Q: What does r2SCAN give for Y2Ge3N4O3 in P-421m?
A: The harmonic average of the effective mass of holes over crystal directions is 1.852 m0.

Task: estimate the LDA result for a sheet of CoCl3 in C2/m (3 layers) (remark: doubtful).
Answer: harmonic average of the effective mass of holes over crystal directions 2.431 m0

Q: What does r2SCAN give for cubic Ba3RaTe4 (barium radium telluride) in Pm-3m?
A: The harmonic average of the effective mass of holes over crystal directions is 0.431 m0, the polycrystalline shear modulus in the Voigt-Reuss-Hill approximation is 17.47 GPa, the E_VRH is 43.92 GPa, the alloy formation enthalpy from the Fm-3m parent compounds RaTe and BaTe is 5.518 meV per atom, the Poisson's ratio (Hill) is 0.257 and the longitudinal sound velocity v_l (polycrystalline) is 3.178 km s⁻¹.

Q: What does PBEsol give for rhombohedral Be4SeO7 in R3 (remark: doubtful)?
A: The harmonic average of the effective mass of holes over crystal directions is 2.224 m0.

Task: estimate the PBEsol result for LiBa4B3N6 in Im-3m.
Answer: harmonic average of the effective mass of holes over crystal directions 0.824 m0

Task: estimate the r2SCAN+rVV10 result for a sheet of CaMnCl6 in C2 (2 layers) (remark: doubtful).
Answer: harmonic average of the effective mass of holes over crystal directions 8.261 m0

Task: estimate the r2SCAN+D3(BJ) result for monoclinic ordered WSTe0.25Se0.75 in Cm (remark: doubtful).
Answer: harmonic average of the effective mass of holes over crystal directions 0.765 m0

Q: What does r2SCAN+D3(BJ) give for a sheet of Sn3ZnO4 in Amm2 (2 layers)?
A: The harmonic average of the effective mass of holes over crystal directions is 0.889 m0.

Q: What does PBEsol+D3(BJ) give for tetragonal Li3PO4 in I-42m (remark: doubtful)?
A: The harmonic average of the effective mass of holes over crystal directions is 6.473 m0.

Task: estimate the HSE06+D3 result for monoclinic Sn2PtS6 (tin platinum sulfide) in C2/m (remark: doubtful).
Answer: harmonic average of the effective mass of holes over crystal directions 1.102 m0

Task: estimate the LAK result for tetragonal SnGeSi5C in I-4.
Answer: harmonic average of the effective mass of holes over crystal directions 0.680 m0

Q: What does rVV10 give for Si2Te2I in P-1?
A: The harmonic average of the effective mass of holes over crystal directions is 0.432 m0.

Q: What does LDA give for Na2TlPO4 in I-42m (remark: doubtful)?
A: The harmonic average of the effective mass of holes over crystal directions is 0.880 m0.

Task: estimate the r2SCAN+D3(BJ) result for Hf5S8Se2 in C2/m.
Answer: harmonic average of the effective mass of holes over crystal directions 0.789 m0

Task: estimate the LDA result for monoclinic RbSc5Te2Se6 in Cm.
Answer: harmonic average of the effective mass of holes over crystal directions 0.274 m0

Q: What does HSE06 give for tetragonal ordered K0.75Rb0.25Cl2F in I4/mmm (remark: doubtful)?
A: The harmonic average of the effective mass of holes over crystal directions is 2.365 m0.

Task: estimate the vdW-DF-cx result for monoclinic NaTaBr6 (sodium tantalum bromide) in C2/m (remark: doubtful).
Answer: harmonic average of the effective mass of holes over crystal directions 2.858 m0

Task: estimate the TM result for monoclinic ordered W0.5Mo0.5S1.5Se0.5 in P2/m.
Answer: harmonic average of the effective mass of holes over crystal directions 0.861 m0

Q: What does MS2 give for tetragonal Sc2AlN3 (scandium aluminum nitride) in I4/mmm?
A: The harmonic average of the effective mass of holes over crystal directions is 0.356 m0.

Q: What does r2SCAN give for CsClF2 in Pnnm (remark: doubtful: it relaxed to a cell whose proportions differ from the given one's by over 8%)?
A: The harmonic average of the effective mass of holes over crystal directions is 4.319 m0.

Q: What does r2SCAN give for orthorhombic AgCNTe in Pnnm?
A: The harmonic average of the effective mass of holes over crystal directions is 0.477 m0.

Task: estimate the HSE06 result for monoclinic V2MnBr6 (vanadium manganese bromide) in C2/m (remark: not the ground state; doubtful).
Answer: harmonic average of the effective mass of holes over crystal directions 9.077 m0

In the lab, TiO2 (anatase, I41/amd) shows a hole mass of 0.8 m_e.
Q: What does r2SCAN give for monoclinic TiO2 (titanium oxide) in C2/c (remark: doubtful)?
A: The harmonic average of the effective mass of holes over crystal directions is 2.443 m0.

Q: What does HSE06 give for tetragonal NaZn2GaO4 (sodium zinc gallium oxide) in I-42m?
A: The harmonic average of the effective mass of holes over crystal directions is 0.872 m0.